Within DFT (PBEsol), ordered Ba0.5Sr0.5CuAs (space group P-3m1) is found to have a lowest optical phonon frequency at Γ (imaginary shown as negative) of 78.01 1/cm. Within PET-OMAD-S (machine-learned potential), BiLaRb2TeS3 (space group Pm) is found to have an E_form of -1.21 eV/atom. Within DFT (r2SCAN), In3NbTe2 (space group I4/mmm) is found to have an atomic volume of 29.2 Å³ per atom. rubidium tetrahydridoborate (space group F-43m) (lattice parameters set to CsBH4 values) was studied in TASK, where its theoretical band-gap energy equals 8.85 eV.